{"compound": "gaseous HfF(NMe2)3", "system": "name: tris(dimethylamido)fluorohafnium", "method": "r2SCAN-D4//ωB97X-D3(BJ)", "remark": "not checked against measurements", "ionization energy without geometry relaxation [eV]": 7.32, "adiabatic ionization energy [eV]": 6.92}
{"compound": "amorphous SiO2 with 4.1 OH per nm²", "system": "C atom (in CF2; bonded to 2 F, and to O and Si of the surface) of reacted CF2 (inserted into a surface Si-O bond), coverage 0.69 per nm²", "method": "PBEsol ΔSCF on r2SCAN+rVV10 geometries", "remark": "not checked against measurements; one small patch, and a learned potential made the glass; the surface is metastable, as it has a lower form; other products may be lower", "C 1s binding energy shift relative to C bonded to 2 F in gas-phase CF2 [eV]": -2.11}
{"compound": "amorphous TiO2 with 4.1 OH per nm²", "system": "reaction O-H* + Ru(EtCp)2 → O-Ru(EtCp)* + EtCpH (Ru(EtCp)2 = bis(ethylcyclopentadienyl)ruthenium) at a full inhibitor layer of butanethiol (bound by BuSH + OH* → C4H9S* + H2O; 2.7 per nm²), 1.46 nm² cell, gas at 10 Pa", "method": "transition-state theory on r2SCAN+rVV10", "remark": "not checked against measurements; an unconfirmed saddle; one patch of a glass that a learned potential made; the separated products may be too high; with estimated vibrations", "log10 of the net turnover frequency in s⁻¹ at 150 °C, neglecting competing reactions": -21.1, "log10 of the net turnover frequency in s⁻¹ at 250 °C, neglecting competing reactions": -17.4, "log10 of the net turnover frequency in s⁻¹ at 350 °C, neglecting competing reactions": -14.9}
{"compound": "aminated m-HfO2(001) slab carrying bridge-bonded NH2 (3.8 nm⁻²) and bridge-bonded OH (3.8 nm⁻²)", "system": "reaction NH2* + BuSH → SBu* + NH3 (BuSH = butanethiol), cell footprint 1.06 nm², gas pressure set to 10 Pa", "method": "transition-state theory on optB88-vdW//r2SCAN+rVV10", "remark": "not checked against measurements; the slab has a lower form", "E_a,des of the gaseous product at 250 °C (Arrhenius) [eV]": 0.39, "log10 k_des (k_des in s⁻¹) for the gaseous product at 250 °C": 12.5}